DFT results

orthorhombic Ni2Si(001) on cubic FeSi(110) by r2SCAN+rVV10 -> closest atomic contact across the interface 2.18 Å, interfacial dipole -0.76 eV
Cu(001) on Ta-ended TaN(10−12) (tungsten carbide structure) by r2SCAN+rVV10 -> W_sep 3.81 J m⁻², work of adhesion (limited to the metal's work of cohesion) 3.81 J m⁻², Young's contact angle 28 deg, interfacial distance 1.78 Å
Ta3La/Al2O3 interface by r2SCAN (remark: a learned potential made the glass; this method failed a lab check: effective work function on HfO₂) -> Φ_m,eff 3.379 eV
RuAl(110) on Ta2O5(100) (B-type pentoxide structure) by r2SCAN+rVV10 (remark: this method failed its lab check) -> W_sep 1.44 J m⁻², work of adhesion (limited to the metal's work of cohesion) 1.44 J m⁻², Young's contact angle 118 deg
LaIn0.25Sc0.75O3/KNb0.5Ta0.5O3 heterojunction (substrate: KTa0.75Sb0.25O3(001)) by a dielectric-dependent hybrid + spin-orbit coupling (remark: this method failed a lab check: barrier for electrons) -> conduction band offset of KNb0.5Ta0.5O3 with respect to LaIn0.25Sc0.75O3 -3.275 eV
ZrNBr/MoSe2 van der Waals heterostructure by HSE06 with r2SCAN's spin-orbit shift -> computed band gap of MoSe2 1.795 eV, computed band gap of ZrNBr 2.579 eV
HfS2 on BiTeCl by r2SCAN+rVV10 -> E_bind 10.66 meV/Å², interlayer distance 3.297 Å, interfacial dipole 0.035 eV
Mg(10-10)/single-layer SnSe2 junction by r2SCAN+rVV10 (remark: the sheet didn't stay whole) -> work of adhesion W_adh for rigid separation 7.579 J m⁻², interlayer distance -0.447 Å, WF of the contact 3.716 eV, sheet-induced vacuum level shift 0.966 eV